Calculations on gaseous AlMe3(NCMe) (name: (acetonitrile)trimethylaluminium) with ωB97M-V//ωB97X-D3(BJ) yield a N 2p share of the extra electron's orbital in the relaxed anion of 36 %, a C 2p share of the extra electron's orbital in the relaxed anion of 36 %, a C 2s share of the extra electron's orbital in the relaxed anion of 12 %, a H 1s share of the extra electron's orbital in the relaxed anion of 5 %, a share of the extra electron's orbital in the relaxed anion that lies outside the free atoms' occupied shells of 8 % and a root-mean-square radius of the extra electron's orbital in the relaxed anion of 1.9 Å. With ωB97M-V//ωB97X-D3(BJ), we obtain for gaseous NEt (name: ethylnitrene) a N 2p share of the extra electron's orbital in the relaxed anion of 78 %, a H 1s share of the extra electron's orbital in the relaxed anion of 7 %, a C 2p share of the extra electron's orbital in the relaxed anion of 4 %, a share of the extra electron's orbital in the relaxed anion that lies outside the free atoms' occupied shells of 6 % and a root-mean-square radius of the extra electron's orbital in the relaxed anion of 1.8 Å. Calculations on gaseous NH2 (name: amino radical) with ωB97M-V//ωB97X-D3(BJ) yield a N 2p share of the extra electron's orbital in the relaxed anion of 96 %, a share of the extra electron's orbital in the relaxed anion that lies outside the free atoms' occupied shells of 4 % and a root-mean-square radius of the extra electron's orbital in the relaxed anion of 1.3 Å.